- substrate-free HfO2 film 6 cation layers thick, cut parallel to the (001) plane of the monoclinic P21/c crystal, 2×1 cell, bare faces, 1 tantalum in place of hafnium and 1 nitrogen in place of oxygen per 53 Å² cell, dopants in the first cation layer from the surface: r²SCAN on r²SCAN+rVV10 geometries (remark: the same calculation in r2SCAN+rVV10 missed its lab check) segregation energy from the film's middle (negative if favorable) -0.656 eV per Ta